First-principles data

crystal, symmetry, theory, remark, maximum zone-center phonon frequency (no LO-TO splitting) [cm^-1]
GeSiO₄, "Cmmm, #65", PET-OMat-S (machine-learned potential), without LO-TO splitting, 840
Ga₄TeSeS₂, "P3m1, #156", PET-MAD-S 1.6+D3(BJ) (machine-learned potential), without LO-TO splitting, 334